Computed values

Calculations on hexagonal Ni6TiSiGe3 (space group P-6m2) with LAK (remark: doubtful: it includes the strain energy of another functional's geometry) yield a ΔEf of -0.31 eV atom⁻¹.
Calculations on a (110)-oriented tetragonal CoPt5Cu4 surface (space group P4/mmm) (7.7 Å thick film) with PBEsol yield a magnetic moment per atom of 0.28 Bohr magnetons per atom.
Calculations on the (100) surface of MnCo5Ga2 (space group I4/mmm) (6.0 Å film) with HISS yield a magnetic moment per atom of 1.65 Bohr magnetons per atom.
Calculations on Hg substituting for Ga (site 5 of 6) in Ga6NP3As2 (space group Pm) (1 in 12) with HSE06 yield a calculated largest spacing between adjacent energy levels near the Fermi level of 0.688 eV and a calculated highest occupied to lowest unoccupied eigenvalue gap of 0.000 eV.